| crystal | system | functional | remark | result |
|---|---|---|---|---|
| CH2CC* dissociation to CHCC* + H* on the RuAl(110) surface exposing both Al and Ru | - | optB88-vdW//rev-vdW-DF2 | not checked against measurements | reaction energy with each species adsorbed separately -0.10 eV |
| a-Si:H (10% H, H12Si108 cell) | reaction Si-Si + HCl → Si-Cl + H-Si of one molecule with one Si-Si bond, arithmetic mean across 3 typical bonds | r2SCAN+rVV10 | this method missed its lab check on reaction energies; a learned potential made the glass; some cells of the glass have a lower form; many such bonds gave no path; at some sites the attacked bond doesn't fully break | ΔE_rxn (vs. free molecule + empty glass, negative = favourable) 0.41 eV |